First-principles data

crystal  space group  system  observed  method  result
LuCu2ScO4  Pnnm  no spin  -  DFT-r2SCAN  D$_{calc}$ 6.28 g/cm³; cohesion energy 6.01 eV/atom
CuCd$_3$  P6$_3$/mmc  -  -  DFT-r2SCAN  D$_{calc}$ 9.08 g/cm³; energy above the convex hull of competing phases 55 meV/atom; cohesion energy 1.73 eV/atom; DOS at the Fermi level 0.23 per eV per atom
RbPbF$_3$  R3c  -  -  DFT-r2SCAN  D$_{calc}$ 5.66 g/cm³; energy above the convex hull of competing phases 15 meV/atom; cohesion energy 3.93 eV/atom
Cs$_2$PdBr$_4$  P4$_2$/mnm  -  -  r²SCAN+rVV10  D$_{calc}$ 4.10 g/cm³; energy above the convex hull of competing phases 26 meV/atom; cohesion energy 3.06 eV/atom
Sr$_2$Pd$_2$Cd  Immm  -  -  DFT-r2SCAN  D$_{calc}$ 6.54 g/cm³; energy above the convex hull of competing phases -6 meV/atom; cohesion energy 3.18 eV/atom; DOS at the Fermi level 0.45 per eV per atom
CdI  C2/m  -  -  r²SCAN+rVV10  D$_{calc}$ 5.67 g/cm³; energy above the convex hull of competing phases 60 meV/atom; cohesion energy 1.86 eV/atom
Zr$_9$Pb$_2$C$_8$  R$\bar{3}$m  -  -  r²SCAN+rVV10  D$_{calc}$ 7.78 g/cm³; energy above the convex hull of competing phases 37 meV/atom; cohesion energy 7.31 eV/atom; DOS at the Fermi level 0.29 per eV per atom
beta-CuN$_3$  -  -  CuN3 (tetragonal, I41/a): density 3.26 g/cm³ (298 K)  r²SCAN+rVV10  D$_{calc}$ 3.75 g/cm³; energy above the convex hull of competing phases 538 meV/atom; cohesion energy 4.13 eV/atom
CaPd$_3$  Pm$\bar{3}$m  -  -  BEEF-vdW  D$_{calc}$ 8.22 g/cm³; DOS at the Fermi level 0.80 per eV per atom
CeTiSb  P4/nmm  -  -  r²SCAN+rVV10  D$_{calc}$ 6.82 g/cm³; cohesion energy 4.77 eV/atom
LuRu$_2$P$_2$  I4/mmm  -  -  DFT-r2SCAN  D$_{calc}$ 9.63 g/cm³; energy above the convex hull of competing phases -11 meV/atom; cohesion energy 5.81 eV/atom; DOS at the Fermi level 0.35 per eV per atom
Hf$_2$Ti$_2$MoSn$_3$  C2/m  -  -  DFT-r2SCAN  D$_{calc}$ 9.58 g/cm³; cohesion energy 5.05 eV/atom; DOS at the Fermi level 0.465 per eV per atom
Cd$_2$Br$_3$  P$\bar{3}$m1  -  -  r²SCAN+rVV10  D$_{calc}$ 5.23 g/cm³; energy above the convex hull of competing phases 29 meV/atom; cohesion energy 2.32 eV/atom
CeRu2C2  No. 70  -  -  DFT-r2SCAN  D$_{calc}$ 8.80 g/cm³; energy above the convex hull of competing phases 65 meV/atom; cohesion energy 6.55 eV/atom; DOS at the Fermi level 0.63 per eV per atom
AgAuO2  C2/m  -  -  r²SCAN+rVV10  D$_{calc}$ 10.01 g/cm³; energy above the convex hull of competing phases 45 meV/atom; cohesion energy 3.37 eV/atom
Cs$_2$Ru$_3$Ir$_3$P$_5$  I$\bar{4}$m2  -  -  r²SCAN+rVV10  D$_{calc}$ 8.19 g/cm³; energy above the convex hull of competing phases 51 meV/atom; cohesion energy 5.45 eV/atom; DOS at the Fermi level 0.27 per eV per atom
Li2SiTe3  Cmc21  -  -  r²SCAN+rVV10  D$_{calc}$ 4.00 g/cm³; energy above the convex hull of competing phases 33 meV/atom; cohesion energy 3.20 eV/atom
Rb$_6$Na$_2$Nb$_2$O$_9$  P$\bar{1}$  -  -  DFT-r2SCAN  D$_{calc}$ 3.88 g/cm³; cohesion energy 4.52 eV/atom
YZrSi2  P21/m  -  -  DFT-r2SCAN  D$_{calc}$ 5.01 g/cm³; energy above the convex hull of competing phases 33 meV/atom; cohesion energy 5.69 eV/atom; DOS at the Fermi level 0.38 per eV per atom
TlBiCl$_6$  C2/m  -  -  optB88-vdW  D$_{calc}$ 4.43 g/cm³
C15 LaMg$_2$  -  -  density 3.677 g/cm³  DFT-r2SCAN  D$_{calc}$ 3.68 g/cm³; energy above the convex hull of competing phases -9 meV/atom; cohesion energy 2.60 eV/atom; DOS at the Fermi level 0.73 per eV per atom
ZrTa$_3$C$_4$  C2/m  -  -  DFT-r2SCAN  D$_{calc}$ 12.29 g/cm³; energy above the convex hull of competing phases 2 meV/atom; cohesion energy 8.29 eV/atom; DOS at the Fermi level 0.29 per eV per atom
GaGe$_{14}$VO$_{32}$  Cmmm  -  -  r²SCAN+rVV10  D$_{calc}$ 6.13 g/cm³; energy above the convex hull of competing phases 12 meV/atom; cohesion energy 5.20 eV/atom
TiMoRu$_2$As$_2$  P2$_1$/m  -  -  DFT-r2SCAN  D$_{calc}$ 9.25 g/cm³; energy above the convex hull of competing phases 38 meV/atom; cohesion energy 5.25 eV/atom; DOS at the Fermi level 0.39 per eV per atom
Ca$_2$BiI  P6$_3$/mmc  -  -  r²SCAN+rVV10  D$_{calc}$ 4.90 g/cm³; energy above the convex hull of competing phases 31 meV/atom; cohesion energy 3.46 eV/atom
Sr$_2$MnZrO$_6$  Fm$\bar{3}$m  -  -  r²SCAN+U  D$_{calc}$ 5.58 g/cm³
CaNi  R$\bar{3}$m  -  -  DFT-r2SCAN  D$_{calc}$ 4.30 g/cm³; cohesion energy 3.22 eV/atom; DOS at the Fermi level 0.583 per eV per atom
Zr$_3$Mo$_2$Ga$_4$  P6$_3$/mcm  -  -  DFT-r2SCAN  D$_{calc}$ 7.95 g/cm³; energy above the convex hull of competing phases 61 meV/atom; cohesion energy 4.91 eV/atom; DOS at the Fermi level 0.43 per eV per atom
HgCd$_2$F$_6$  Immm  -  -  r²SCAN+rVV10  D$_{calc}$ 7.49 g/cm³; energy above the convex hull of competing phases 2 meV/atom; cohesion energy 3.17 eV/atom
NaLi2Au  Fm-3m  -  -  DFT-r2SCAN  D$_{calc}$ 5.46 g/cm³; energy above the convex hull of competing phases 47 meV/atom; cohesion energy 2.21 eV/atom; DOS at the Fermi level 0.30 per eV per atom
Cu$_2$Ga$_2$Al  P$\bar{3}$m1  -  -  DFT-r2SCAN  D$_{calc}$ 6.61 g/cm³; energy above the convex hull of competing phases 73 meV/atom; cohesion energy 3.49 eV/atom; DOS at the Fermi level 0.32 per eV per atom
MgBeC  P4/nmm  -  -  DFT-r2SCAN  D$_{calc}$ 2.77 g/cm³; cohesion energy 4.33 eV/atom